ωB97M-V/SMD//B3LYP-D4 run on formation of SiF(OH)3 and SiH3(CH2SiH3) from HF and Si(OH)3(CH(SiH3)2) in an aqueous medium, 1 M undissociated species in pure water, implicit solvent only (remark: checked against only a few measurements; the continuum hydrates HF too weakly) finished: Gibbs free energy of reaction at 25 °C = -125.9 kJ/mol, E_el(products) − E_el(reactants) = -115.1 kJ/mol
PBE0-D3(BJ)//ωB97X-D3(BJ) run on dissociative electron ionisation of an isolated MoF5Cl molecule into MoF4Cl⁺, atomic fluorine and 2 outgoing electrons (remark: not checked against measurements) finished: thermochemical threshold at 0 K = 13.06 eV
DD-r²SCAN run on o-hafnium oxide in Pca2_1, Hf-site Y (YHf), spin magnetic moments of 1 and 0 μB in charge states 0 and -1, respectively (remark: the same atoms are lower as another defect; from an extrapolated curve; such barriers missed their lab check, and real ones can be far lower) finished: classical hole capture barrier at charge -1 from the configuration coordinate diagram = 0.00 eV, Marcus hole-capture barrier, q = -1 = 0.01 eV
transition-state theory on optB88-vdW//r²SCAN+rVV10 run on clean Cu(111) surface, tricarbonyl(trimethylenemethane)ruthenium adsorbed on a full inhibitor layer of aniline (bound by aniline → C6H6N* + ½ H2; 5.4 per nm²), surface cell area 1.48 nm², p = 10 Pa (remark: not checked against measurements; with estimated vibrations) finished: log10 of the equilibrium site occupancy (fraction of sites) by the intact molecule at 250 °C, neglecting reactions = -10.0
HSE06 run on w-aluminum nitride, Al-site Si (SiAl), charge 0, spin 1/2, about Cs symmetry, nucleus: Si with 4 N at 1.80 to 1.89 Å, part of the defect and with the most spin (remark: this charge is never the stable one) finished: Voronoi atomic spin population ρ = 0.233 electrons, s-projected spin magnetization within the atom's PAW sphere = 0.012 electrons, N_p↑ − N_p↓ in the atom's PAW sphere = 0.050 electrons, d-orbital spin population in the atom's PAW sphere = 0.027 electrons
DD-RSH-CAM run on diamond (carbon), Pt interstitial (Pt_i) finished: nearest-neighbour Pt–C distance, charge state +2 = 1.81 Å, nearest-neighbour Pt–C distance, charge state +1 = 1.81 Å, nearest-neighbour Pt–C distance, charge state 0 = 1.81 Å, nearest-neighbour Pt–C distance, charge state -1 = 1.82 Å, nearest-neighbour Pt–C distance, charge state -2 = 1.83 Å
PBEsol run on perovskite SrTiO3 with 1 In and 1 Ta both substituting for Ti per 4 formula units, lowest-energy configuration found, zero stress, space group P1, pseudocubic axes with a ≤ b ≤ c (remark: not checked against measurements; the cell is polar, so this may be a frozen ferroelectric's response; omits the quantum motion that keeps real SrTiO3 non-polar; includes local shifts around the defects) finished: ionic polarisation (point-charge model, formal valences) = 12.6 μC/cm2
PBE0-D3(BJ) run on gaseous Si(vinyl)Cl3 finished: μ = 2.15 D, HOMO level = -8.65 eV, calculated E_LUMO − E_HOMO = 7.38 eV, zero-point vibrational energy (ZPVE) = 127.2 kJ/mol, standard molar entropy S°_m(298 K) = 376 J/(mol K), harmonic ν̃ of the most intense IR band = 618 cm-1
r2SCAN run on amorphous InGaZnO4, Ga atom (bonded to 4 O; 3.82 Å from the defect) at an O vacancy holding one H (charge +1; as H on metal; the missing O was bonded to 3 In and 1 Ga; nearest metals In at 2.1 Å, In at 2.2 Å, Ga at 2.3 Å, In at 2.3 Å and Ga at 3.3 Å) (remark: such values missed their lab check; a learned potential made the glass) finished: ⁷¹Ga quadrupolar coupling constant C_Q = 24.8 MHz, η_Q = 0.76
rev-vdW-DF2 run on H2O(ads) on Mo(110) finished: d_min(O–Mo), adsorbate O to surface Mo = 2.30 Å, O–H bond length in the adsorbate = 0.98 Å
LDA run on Gd-Nb co-doped m-HfO2 (P21/c), 12.5 cat% Gd and 12.5 cat% Nb, fully relaxed Hf24Gd4Nb4O64 supercell, one special quasi-random structure (remark: not checked against measurements) finished: ΔE relative to the polar Pca2_1 phase = -24.4 meV per formula unit
PBEsol run on polar orthorhombic (Pca21) ZrO2 with La on 3.12% of the cation sites and Ta on 3.12% of the cation sites, stress-free, one quasi-random Zr30LaTaO64 cell (remark: not checked against measurements) finished: one third of the trace of the optical dielectric tensor = 5.53
transition-state theory on HSE06-D3(BJ)//r²SCAN+rVV10 run on a-MoO3 with 4.1 OH/nm² (Mo native oxide model), reaction O-H* + MoCl5 → O-MoCl4* + HCl at a full inhibitor layer of ethanol (bound by EtOH + OH* → C2H5O* + H2O; 3.4 per nm²), less one molecule per cell,, surface cell area 1.46 nm², p = 10 Pa (remark: not checked against measurements; a structure isn't fully relaxed; from a constrained structure, not a true saddle; its electronic state is in doubt; one patch of a glass that a learned potential made; the top may be a constrained point on the way into the layer; with estimated vibrations) finished: Arrhenius E_a of the reaction from the adsorbed state at 400 °C = 0.70 eV, log k (base 10, k in s⁻¹) for the surface reaction from the adsorbed state at 400 °C = 8.7, base-10 logarithm of the reverse rate coefficient in s⁻¹ at 400 °C = 10.8, log10 of the reactive sticking coefficient at 400 °C = -0.5
RPBE//rev-vdW-DF2 run on reaction dmap* → CH3N(CH3)CH2C(CH3)O* + H* on Al/Ni-terminated NiAl(110), dmap: 1-dimethylamino-2-propoxide (remark: not checked against measurements) finished: reaction energy at infinite separation of the adsorbed species = 0.83 eV
HSE06 run on rhombohedral yttrium oxyfluoride in R-3m, F-site As (AsF) (remark: the host's gap may be too narrow) finished: E(2+/4+) - E_VBM = 2.80 eV, E_CBM - E(2+/4+) = 3.83 eV, acceptor ionization energy (1−/0) = 4.04 eV, E_CBM - E(1−/0) = 2.59 eV, E(2−/1−) - E_VBM = 4.33 eV, E_CBM - E(2−/1−) = 2.30 eV
HSE06 run on HfO2/SiO2 on Si(001), Si atom (bonded to 3 O at 1.66 to 1.68 Å and 1 Si at 2.56 Å; 1.5 Å from the defect's centre; 2.4 Å into the amorphous SiO2 from the Si/SiO2 interface at the channel's lower face) at an O vacancy (charge 0; 1.3 Å into the amorphous SiO2 from the Si/SiO2 interface at the channel's lower face) in a stack (remark: one small model of the interface) finished: IAO atomic charge of silicon in the electronic ground state = 1.41 e
PBE0-D3(BJ) run on gas-phase reaction InH2(NH2) → InH + NH3 (remark: not checked against measurements) finished: reaction enthalpy ΔH_r at T = 298 K = 21.9 kJ/mol, molar reaction entropy Δ_rS_m at 298 K and 1 bar = 118 J/(mol K)
r²SCAN on r²SCAN+rVV10 geometries run on NH2/NH-terminated β-Si3N4(0001) with 6.0 NH2 nm⁻² and 6.0 NH nm⁻², S atom (bonded to N and Si of the surface; accepting an H bond from N) of reacted atomic S (turned into H2NS (with NH2 from the slab, on Si)), adsorbed at a surface density of 0.67 × 10¹⁴ per cm² (remark: other products may be lower) finished: net Bader charge of the sulfur atom in the ground state = -0.38 e, Bader atomic charge q(S) in the core-hole final state, hole charge counted = -0.13 e, screening electrons gained by the adsorbate with the core hole (Bader count, which overstates charge transfer) = 0.74
rev-vdW-DF2 run on C2H2* → 2 CH* on Si-terminated Mo3Si(110) (remark: not checked against measurements) finished: reaction energy at infinite separation of the adsorbed species = 0.38 eV
HSE06-D3(BJ)//r²SCAN+rVV10 run on MgCl2(10-14), reaction Mg(PEt3)* + 2 Cl* → Mg vacancy + MgCl2(PEt3)(g) at a top Mg atom (originally bonded to 5 Cl), 1.56 nm² cell (remark: not checked against measurements) finished: energy to desorb the etch product = 3.55 eV
r²SCAN on r²SCAN+rVV10 geometries run on clean W(110) surface, Br atom (bonded to Hf, and to W of the surface; one of 2 alike) of intact adsorbed HfBr4, adsorbed at a surface density of 0.88 × 10¹⁴ per cm² (remark: at best metastable, as a reacted form is lower) finished: net Bader charge of the bromine atom in the ground state = -0.61 e, Bader atomic charge q(Br) in the core-hole final state, hole charge counted = -0.04 e, screening electrons gained by the adsorbate with the core hole (Bader count, which overstates charge transfer) = 0.64
PBE0-D3(BJ)/SMD//B3LYP-D4 with no outer waters run on the aqueous equilibrium [Al(C2O4)2(H2O)2]⁻ + C2O4²⁻ ⇌ [Al(C2O4)3]³⁻ + 2 H2O, ligand, in any protonation state: oxalate (remark: the same calculation in ωB97M-V/SMD missed its lab check; the method's mean absolute error on like measurements is 8.8 log units) finished: lg K for complex formation at 25 °C = 14.9
rev-vdW-DF2 run on Langmuir–Hinshelwood step RhCl(CO)2* + BH2* → Rh(CO)2* + BH2Cl* on Rh(111) finished: r(Rh···Cl) of the scissile bond in the transition structure = 2.55 Å, transition-state Cl–B distance for the bond being formed = 2.28 Å, magnitude of the TS imaginary frequency with the slab atoms held fixed = 119 cm-1, net atomic Bader charges summed over the adsorbate in the transition state = -0.40 e, ZPE correction to E_a,fwd = 0.00 eV
CCSD(T)//ωB97X-D3(BJ) run on gas-phase dissociative ionization e⁻ + SiH(NHMe) → SiH⁺ + NHMe + 2 e⁻ (remark: not checked against measurements) finished: thermochemical threshold at 0 K = 12.24 eV
PBE0-D3(BJ)/SMD//B3LYP-D4 with no outer waters run on the aqueous conversion of [In(C4H4O6)(OH)(H2O)2] (distorted octahedral, singlet, ligand bound by 1 alcohol OH and 2 carboxyl O, protonated at alcohol O and coordinated alcohol O) to [In(C4H4O6)(OH)(H2O)3] (octahedral, singlet, ligand bound by 1 alcohol OH and 1 carboxyl O, protonated at alcohol O and coordinated alcohol O), balanced by liquid water; ligand, in any protonation state: L-tartrate (remark: not checked against measurements) finished: standard free energy change ΔG° at 25 °C = 7.7 kJ/mol
harmonic transition-state theory on RPBE//rev-vdW-DF2 run on the reaction CH3Cl* → CH3* + Cl* on Sc/Si-terminated ScSi(010) (axes c < a < b) finished: log₁₀ of the surface reaction probability per collision from the gas phase at 300 °C = -3.2
HSE06 on r²SCAN geometries run on amorphous In-Ga-Zn-O (In:Ga:Zn = 5:1:6), Zn atom (neighbours O at 1.90, 2.01, 2.02 and 2.05 Å; H at 1.71 Å; nearest metal Zn at 2.88 Å; 1.71 Å from the defect) at an O vacancy holding two H (charge +1; as two H on metals; the missing O was bonded to 2 In and 1 Ga; nearest metals Ga at 1.7 Å, In at 2.1 Å, Zn at 3.1 Å, In at 3.3 Å and Zn at 3.3 Å) (remark: a learned potential made the glass; the structure isn't a minimum in HSE06; this form is never the stable one in HSE06) finished: s-projected atomic spin population (PAW sphere) = -0.013 electrons, n_p↑ − n_p↓ within the atomic PAW sphere = 0.009 electrons, d-projected spin population within the atomic PAW sphere = 0.083 electrons
r²SCAN ΔSCF on r²SCAN+rVV10 geometries run on amorphous SiO2 with 4.1 OH groups/nm², N atom (in C8H25MoN4; bonded to 2 C and Mo; one of 3 alike) of reacted Mo(NMe2)4 (turned into C8H25MoN4 (with H from the slab, on O)), adsorbed at a surface density of 0.69 × 10¹⁴ per cm² (remark: not checked against measurements; one small patch, and a learned potential made the glass; the surface is metastable, as it has a lower form; other products may be lower) finished: core-level N 1s binding-energy shift (relative to N bonded to 2 C and Mo in gaseous Mo(NMe2)4) = -0.10 eV, initial-state part of the N 1s shift (relative to N bonded to 2 C and Mo in gaseous Mo(NMe2)4) = 0.58 eV, final-state (screening) part of the N 1s shift (relative to N bonded to 2 C and Mo in gaseous Mo(NMe2)4) = -0.68 eV
rev-vdW-DF2 run on adsorbed CNH on Si-terminated NbSi2(10-12) finished: net Bader charge of the adsorbate = -2.15 e, ΔΦ_ads at an area of 1.53 nm² per adsorbate = -0.21 eV, maximum harmonic vibrational wavenumber of the adsorbate = 3332 cm-1
r²SCAN+SOC + a Boltzmann size-effect model run on LiAg2Al in Fm-3m, averaged over orientations, single crystal with fully diffuse surfaces (remark: not checked against measurements; its bulk resistivity comes from a calculation that missed its lab check) finished: ρ_film (5 nm, 295 K) = 12.7 uOhm cm, ρ_film (10 nm, 295 K) = 8.96 uOhm cm, ρ_film (20 nm, 295 K) = 6.90 uOhm cm, ρ_film (50 nm, 295 K) = 5.59 uOhm cm
ωB97M-V//ωB97X-D3(BJ) run on IrO2(OH)2 → IrO2(OH) + OH (gas phase) (remark: not checked against measurements) finished: D_0 = 1.60 eV
r²SCAN+rVV10 on rescaled rev-vdW-DF2 geometries run on outward diffusion of O at the Ni/Si-terminated NiSi(111) surface, axes b < a < c, 1.3 O atoms/nm², from its most stable site up to 2.15 Å deep to that on the surface (remark: not checked against measurements; a host atom moved far off its site; metastable, as a structure with a displaced host atom lies over 1 eV lower; the saddle leads to a state with a displaced host atom) finished: overall energy barrier without zero-point correction = 0.20 eV